Simulation summary

Within r2SCAN with the RPA's correction, a neutral missing O atom (v(O)) in m-lithium zirconium oxide is found to have an O vacancy formation energy with RPA correction of 7.18 eV. Within r2SCAN with the RPA's correction, a neutral missing O atom (v(O)) in Ruddlesden-Popper Ba2ZrO4 is found to have an O vacancy formation energy with RPA correction of 6.81 eV. A neutral missing O atom (v(O)) in CrIrO4 (space group #65) was studied in r2SCAN with the RPA's correction, where its O vacancy formation energy with RPA correction equals 3.69 eV. Within r2SCAN with the RPA's correction, a neutral missing O atom (v(O)) in hafnium oxysulfide (space group #198) is found to have an O vacancy formation energy with RPA correction of 6.39 eV.